| Crystal | Space group | Case | Theory | Remark | Result |
|---|---|---|---|---|---|
| HfPdAg | I4mm | +0.5% uniaxial strain along [110] | vdW-DF2 | - | density of states within about 0.2 eV of the Fermi level 0.461 states/eV per atom; mean Fermi velocity 4.773 10⁵ m/s; energy relative to the unstrained cell 0.275 meV/atom; uniaxial stress, positive in tension 0.875 GPa |
| RhNiPd4 | Amm2 | - | DFT (PBEsol) | - | density of states within about 0.2 eV of the Fermi level 1.808 states/eV per atom; spin polarisation near the Fermi level -43.13 %; largest spin moment on one atom 0.931 μB |
| YSc2Ge4 | Immm | keeping the YSc2Si4 lattice | DFT-LDA | - | density of states within about 0.2 eV of the Fermi level 0.322 states/eV per atom |
| rhombohedral perovskite LaNiO3 | - | +2.4% uniaxial deformation along [1-100] | DFT-LDA | doubtful: the average over energy may be far from the value at the Fermi level itself, and can even change the other way | density of states within about 0.2 eV of the Fermi level 0.389 states/eV per atom |
| Co2PtNi | P4/mmm | -2.4% equibiaxial strain in (001) | r²SCAN+rVV10 | - | density of states within about 0.2 eV of the Fermi level 0.700 states/eV per atom; mean Fermi velocity 4.265 10⁵ m/s; spin polarisation near the Fermi level -54.75 %; largest spin moment on one atom 2.001 μB |
| V5Se2 | I4/mmm | +4.5% shear strain between [100] and [001] | DFT-LDA | - | density of states within about 0.2 eV of the Fermi level 0.945 states/eV per atom |
| Re3Se2Te4 | P3m1 | - | r²SCAN+D3(BJ) | - | density of states within about 0.2 eV of the Fermi level 0.854 states/eV per atom |
| CdAg3 | P63/mmc | +1.5% biaxial strain in the (0001) plane | MVS | - | density of states within about 0.2 eV of the Fermi level 0.252 states/eV per atom |
| W2B | I4/mcm | -0.75% uniaxial strain along [001] | TPSS | - | density of states within about 0.2 eV of the Fermi level 0.586 states/eV per atom |
| Zr2NiAu | Pmc21 | - | AM05 | - | density of states within about 0.2 eV of the Fermi level 0.981 states/eV per atom |
| Ta5C3P2 | R-3m | +3% uniaxial strain along [0001] | DFT (PBEsol) | - | density of states within about 0.2 eV of the Fermi level 0.269 states/eV per atom; energy relative to the unstrained cell 11.16 meV/atom; uniaxial stress, positive in tension 9.636 GPa |
| Pt8Sn | I4/mmm | - | DFT-LDA | - | density of states within about 0.2 eV of the Fermi level 1.029 states/eV per atom |